Computed values

Q: What does r²SCAN+rVV10 give for a (10-10) slab of beta-CuI in P-3m1, No. 164 (CuI termination above CuI)?
A: The outer atoms move out from slab middle (Cu) is -1.23 Å and the outer atoms move out from slab middle (I) is 0.15 Å.

Task: estimate the r²SCAN+U result for a (110) slab of MnFeO(BO3) in Pnma, No. 62 (a half-occupied layer of O termination above O).
Answer: outer atoms move out from slab middle (O) -0.16 Å

Task: estimate the r2SCAN result for a (10-10) slab of SiC in P63mc, No. 186 (SiC (out of Si5C5) termination above Si4C4 (out of Si5C5) and Si6C6).
Answer: outer atoms move out from slab middle (Si) -0.20 Å and outer atoms move out from slab middle (C) -0.16 Å

Task: estimate the r2SCAN result for a (100) slab of orthorhombic LaYO3 in Pnma, No. 62 (2 O termination above LaO).
Answer: outer atoms move out from slab middle (O) -0.40 Å

Q: What does r2SCAN give for the (010) surface of VSn2 in Fddd (ending in Sn over V2Sn2)?
A: The outer atoms move out from slab middle (Sn) is -0.16 Å.

Task: estimate the r2SCAN result for a (110) slab of Sr2BiGaO6 in I4/m, No. 87 (a half-occupied layer of Sr2O2 termination above O).
Answer: outer atoms move out from slab middle (Sr) -0.28 Å and outer atoms move out from slab middle (O) 0.07 Å

Q: What does r2SCAN give for a (110) slab of AgCu2MnSe4 in I-42m, No. 121 (a half-occupied layer of Cu termination above Se)?
A: The outer atoms move out from slab middle (Cu) is -1.82 Å.

Task: estimate the r2SCAN result for a (010) slab of ABW-type LiZnPO4·H2O (LiO2H termination above Zn).
Answer: outer atoms move out from slab middle (H) -0.30 Å and outer atoms move out from slab middle (Li) -0.06 Å

Q: What does r²SCAN+rVV10 give for a (110) slab of Ca5Sb2As2 in Cmce, No. 64 (a half-occupied layer of Ca termination above Ca and Sb)?
A: The outer atoms move out from slab middle (Ca) is 0.01 Å.

Q: What does r²SCAN+U give for the (001) surface of Cs2Ni(NO3)4 in P-1 (ending in CsO over O)?
A: The outer atoms move out from slab middle (Cs) is -0.16 Å and the outer atoms move out from slab middle (O) is -0.07 Å.

Q: What does r²SCAN+rVV10 give for a (100) slab of TaS3 in C2/m, No. 12 (2 S termination above 2 S and 2 S)?
A: The outer atoms move out from slab middle (S) is 0.01 Å.

Q: What does r2SCAN give for a (211) slab of RbAu in Pm-3m, No. 221 (RbAu termination above RbAu)?
A: The outer atoms move out from slab middle (Rb) is 0.06 Å and the outer atoms move out from slab middle (Au) is -0.17 Å.

Q: What does r2SCAN give for a (101) slab of Sr2Sn in Pnma, No. 62 (Sn termination above Sr)?
A: The outer atoms move out from slab middle (Sn) is -0.23 Å.

Task: estimate the r2SCAN result for a (010) slab of Tb2Mo3Si4 in P21/c, No. 14 (TbMo termination above Si).
Answer: outer atoms move out from slab middle (Mo) -0.27 Å and outer atoms move out from slab middle (Tb) 0.09 Å

Task: estimate the r²SCAN+U result for a (11-1) slab of TiVO4 in P21/c, No. 14 (O termination above TiVO2).
Answer: outer atoms move out from slab middle (O) 0.01 Å

Task: estimate the r²SCAN+rVV10 result for a (001) slab of suredaite (PbSnS3) (S termination above Pb).
Answer: outer atoms move out from slab middle (S) 0.02 Å